First-principles data

orthorhombic CsTlCu₂Cl₄ (No. 23)
functional: r2SCAN+SOC
theoretical energy band gap: 2.46 eV